DFT results

| Compound | Case | Theory | Remark | Energy change on moving the solute from a substitutional site in bulk Mo to the segregation site [eV] |
|---|---|---|---|---|
| Mg solute at the Σ11 (332)/[1-10] symmetrical tilt grain boundary of bcc Mo | solute replacing Mo at 0.7 Å from the GB plane, coverage of 1 atom per 0.93 nm² | r2SCAN | this method missed its lab check | 0.02 |